At the DFT (LDA) level, neutral antisite nickel on the sulfur sublattice (Ni(S)) in NiCo₂S₄ (nickel cobalt sulfide) (#141) (28-atom supercell) shows a D(E) averaged from about 0.4 eV below to about 0.4 eV above E_F of 0.696 states/eV per atom, a spin polarization near E_F of -2.23 %, a total magnetization of the cell of 0.172 μB and a largest single-site spin moment (m_max) of 0.085 μB. According to PBE+rVV10L, KLi intermetallic (#221) has a D(E) averaged from about 0.4 eV below to about 0.4 eV above E_F of 0.646 states/eV per atom, a free-carrier plasma energy averaged over all directions of 4.248 eV and a ρ_0λ averaged over transport directions of 19.24 10⁻¹⁶ Ω m². According to DFT (PBEsol), a neutral Pd vacancy (site 1 of 2) in MnPd2 (Pnma) (24-atom cell) has a D(E) averaged from about 0.4 eV below to about 0.4 eV above E_F of 0.520 states/eV per atom, a total magnetization of the cell of 0.028 μB and a largest single-site spin moment (m_max) of 3.827 μB. According to PBE+D3(BJ), a neutral W vacancy in NbWS4 (P-6m2) (24-atom cell) has a D(E) averaged from about 0.4 eV below to about 0.4 eV above E_F of 0.666 states/eV per atom. According to LAK, TiPdNi₂Si₄ (titanium palladium nickel silicide) (#6) has a D(E) averaged from about 0.4 eV below to about 0.4 eV above E_F of 0.490 states/eV per atom. At the DFT (PBEsol) level, Li₄PdCdIn₂ intermetallic (#160) shows a D(E) averaged from about 0.4 eV below to about 0.4 eV above E_F of 0.343 states/eV per atom. At the DFT (r2SCAN) level, Ti substituting for Zr in Hf3Zr2N5 (C2/m) (1 in 6) shows a D(E) averaged from about 0.4 eV below to about 0.4 eV above E_F of 0.317 states/eV per atom. According to DFT (r2SCAN), Pt8In2As (P4/mmm) has a D(E) averaged from about 0.4 eV below to about 0.4 eV above E_F of 0.446 states/eV per atom.